Computed values

PBEsol gives IrRh2Zn (I4/mmm) a calculated band gap of 0.00 eV. PBEsol predicts that the (11-20) surface plane of PtNiAl3 (P3m1, #156) (8.2 Å thick) has a density of states within about 0.2 eV of the Fermi level of 0.371 states/eV per atom. LDA predicts that a neutral native oxygen interstitial in MgV2O2F6 (C2, #5) (simulation box of 33 atoms) has a net spin moment of the cell of 6 μB and a largest spin moment on one atom of 1.058 μB. HSE06 gives the (11-20) surface plane of Sr2CN2F2 (P-3m1, #164) (10.0 Å thick) a calculated smallest direct gap of 3.717 eV. r2SCAN+rVV10 predicts that RhMn2NiSe8 (C2/m) (remark: not the ground state) has a Poisson's ratio (Hill average) of 0.315. HLE16 gives a neutral missing germanium atom (next to 2 Ge and 2 Si) in ordered Si0.5Ge0.5 (P-4m2, #115) (simulation box of 64 atoms) a calculated gap between filled and empty levels of 0.000 eV. HSE06 predicts that Li3Hg2In3SeS7 (P1, #1) has a shear modulus (Hill average) of 17.76 GPa, a Young's modulus (Hill average) of 46.85 GPa, an energy of mixing from Li3Hg2In3Se8 and Li3Hg2In3S8 in the P-4 structure of 4.939 meV/atom, a Poisson's ratio (Hill average) of 0.319, a longitudinal speed of sound in a polycrystal of 3.799 km/s and a transverse speed of sound in a polycrystal of 1.959 km/s. HISS predicts that the (001) surface plane of aragonite CaCO3 (11.9 Å thick) has a calculated band gap of 6.36 eV. r2SCAN predicts that Pb2Ta15O32 (R-3) has a density of 9.674 g/cm³, a mean distance to the nearest neighbour of 1.987 Å, a lattice constant a of 7.802 Å and a mean distance from Pb to its 12 nearest neighbours of 3.067 Å. SevenNet-0 (machine-learned potential) gives rhombohedral La2CoMnO6 a volume of 12.1 Å³ per atom. LDA predicts that a neutral missing selenium atom (site 2 of 4) in ordered Hf0.75Zr0.25S0.5Se1.5 (Cm, #8) (simulation box of 36 atoms) has a calculated widest gap near the Fermi level of 0.772 eV and a calculated gap between filled and empty levels of 0.000 eV. r2SCAN+SOC predicts that the (001) surface plane of TaSn (P2_13, #198) (13.5 Å thick) has a work function of 4.20 eV. r2SCAN predicts that the (100) surface of HfO2 (P42/nmc) (3.6 Å film) (remark: doubtful: the cells may differ in a second way, such as a distortion that only some of them made, so their differences needn't come from the stated change) has a calculated band gap of 4.46 eV. In the lab, bulk HfO2 (phase not stated) shows a band gap of 5.5 eV. r2SCAN gives a substitutional arsenic impurity at the magnesium site in wurtzite MgTe (P6_3mc, #186) (sublattice concentration 1/18) a lattice constant a of 4.584 Å, a lattice constant c of 7.468 Å, a mean distance from the doped site to its 4 nearest neighbours of 2.941 Å and a change in volume per atom of 0.542 %. r2SCAN predicts that a (110) film of Ti5Ru3 (about 9 Å thick) has a density of states within about 0.2 eV of the Fermi level of 0.654 states/eV per atom. r2SCAN gives Ca2MgO3 (P-3m1) a formation energy of -3.06 eV per atom. PBEsol predicts that FePd3Pt (Cm, #8) has a density of states within about 0.4 eV of the Fermi level of 1.117 states/eV per atom, a spin polarisation near the Fermi level of -24.11 %, a shear modulus (Hill average) of 74.35 GPa, a Young's modulus (Hill average) of 199.7 GPa, a highest zone-centre vibration of the computed cell of 213.1 cm⁻¹ and a largest spin moment on one atom of 3.253 μB. r2SCAN+D3(BJ)-ATM predicts that a substitutional gallium impurity at the carbon site in B6C (R-3m, #166) (sublattice concentration 1/8) has a density of states within about 0.4 eV of the Fermi level of 0.067 states/eV per atom. HSE06 predicts that the (0001) surface plane of Au2Ga2Sb (P6_3/mmc, #194) (6.4 Å thick) has a density of states within about 0.2 eV of the Fermi level of 0.322 states/eV per atom. optB88-vdW gives a neutral Ti-on-Sn antisite in Ti2NbSn (P4/mmm) (32-atom cell, from the pure elements) (remark: doubtful: it includes the strain energy of another functional's geometry) a formation energy of 1.61 eV. PBEsol gives Ti3TaIn2C2 (P3m1, #156) a volume of 14.8 Å³ per atom. AM05 gives ordered Ba1.5Sr0.5RhH5 (Pmm2, #25) (remark: doubtful: it includes the strain energy of another functional's geometry) a formation energy of -0.63 eV per atom. PBEsol predicts that the (100) surface of MgPdGa (I4mm) (6.5 Å film) has a work function of 3.81 eV. PBEsol gives the (010) surface plane of Na2Li2NpO5 (Cm, #8) (4.5 Å thick) a calculated band gap of 0.77 eV.